First-principles data

HISS predicts that V_O + 2 F near the a-HfO2/a-InGaZnO4 interface (2.4 Å into the amorphous InGaZnO4 from interface 1) (remark: one site in one model; shallow levels aren't counted; includes a wider rearrangement of the stack) has a stable charge across the gap of amorphous InGaZnO4 of 0.00 e.

r2SCAN gives near-interface oxygen vacancy in a-SiO2/a-InGaZnO4 (5.6 Å into the amorphous SiO2 from interface 1, at a site bonded to 2 Si) (remark: one site in one model; shallow levels aren't counted) a stable charge across the gap of amorphous InGaZnO4 of 2 e.

HSE06 predicts that C on O's site near the interface of amorphous Al2O3 on amorphous InGaZnO4 (1.2 Å into the amorphous InGaZnO4 from interface 1) (remark: one site in one model; shallow levels aren't counted; includes a wider rearrangement of the stack) has a stable charge across the gap of amorphous InGaZnO4 of 4 e.